1. rutile O2Sn, Co incorporated on the Sn sublattice, charge +1, spin 1, about C2v symmetry, nucleus: Sn with 6 O at 2.04 to 2.13 Å, 3.58 Å from the atom with the most spin, mean of 2 alike: HSE06 (remark: the ground state is unsure; the isotropic part lacks core polarization) a_iso(¹¹⁹Sn) -7.79 MHz, ¹¹⁹Sn dipolar hyperfine coupling T (A∥ = a_iso + 2T) 0.67 MHz